Simulation summary

rev-vdW-DF2 run on transition state for diffusion of C into the N-terminated ε-TaN(10-11) surface, 1.2 C/nm², most stable subsurface site at depth ≤ 2.15 Å ↔ most stable site at depth 2.15–4.3 Å (remark: the saddle leads to a state with a displaced host atom) finished: maximum host-atom displacement Δr_max = 0.98 Å, deformation energy E_def of the host lattice = 1.95 eV
rev-vdW-DF2 run on subsurface O_i at the Si-terminated C49-TiSi2(021) surface, axes a < c < b, the most weakly bound atom of an adsorbed layer of 9.8 O atoms/nm² (8 per cell), with the others left on the surface, most stable site 2.37 to 4.73 Å deep (remark: the real surface would probably be partly covered by its own adatoms; the layer reconstructs the surface, and other reconstructions may be lower; a whole plane shifted sideways, so it may depend on the slab's size) finished: max. host atom displacement (combined effect of all O in the cell) = 1.01 Å, lattice distortion energy of the host per cell, induced by all O atoms together = 5.12 eV